Calculated properties

Crystal & Symmetry & Theory & Result \\
\hline
SnNiF₄ & C2, No. 5 & r2SCAN+U+rVV10 & first-neighbor distance r(Ni–F) 1.95 Å; first-neighbor distance r(Sn–F) 2.10 Å \\
Pd2Au5Ga & Pbam & r2SCAN & first-neighbor distance r(Pd–Ga) 2.59 Å; first-neighbor distance r(Au–Ga) 2.74 Å; minimum Au–Au interatomic distance 2.79 Å \\
UPdS₄ & P2/m, No. 10 & r2SCAN+rVV10 & first-neighbor distance r(Pd–S) 2.47 Å; first-neighbor distance r(U–S) 2.59 Å \\
Ac2HgO2S2 & P-3m1 & r2SCAN+rVV10 & first-neighbor distance r(Hg–S) 2.29 Å; first-neighbor distance r(Ac–O) 2.49 Å \\
BiEr & Fm3̄m, No. 225 & r2SCAN+rVV10 & first-neighbor distance r(Er–Bi) 3.11 Å \\
PtSrSi₂ & Cmcm, No. 63 & r2SCAN & first-neighbor distance r(Pt–Si) 2.42 Å; first-neighbor distance r(Sr–Si) 3.22 Å \\
RhCaKCl₆ & P3̄1c, No. 163 & r2SCAN+rVV10 & first-neighbor distance r(Rh–Cl) 2.36 Å; first-neighbor distance r(Ca–Cl) 2.72 Å; first-neighbor distance r(K–Cl) 3.06 Å \\
AlIrCoTa & F4̄3m, No. 216 & r2SCAN & first-neighbor distance r(Co–Al) 2.65 Å; first-neighbor distance r(Ta–Co) 2.65 Å; first-neighbor distance r(Ta–Ir) 2.65 Å \\